compound & space group & theory & V/N [Å³ per atom] \\
\hline
Pt2IBr2Cl3 & Cc & PBEsol & 26.5 \\